Calculated properties

According to HSE06, an Os dopant on an Al site (Os_Al) in wurtzite aluminium nitride (N↑ − N↓ equivalent to 2 μB at q = -1 and 3 μB at q = -2) (remark: a lower electronic state was found; one vibration describes it poorly; such values missed their lab check) has a Huang–Rhys factor on the q = -1 potential energy surface, starting from the q = -2 structure of 65, an effective mode energy in charge state -1, one-dimensional -1/-2 configuration coordinate of 13 meV, a Huang–Rhys factor on the q = -2 potential energy surface, starting from the q = -1 structure of 76 and an effective mode energy in charge state -2, one-dimensional -1/-2 configuration coordinate of 15 meV.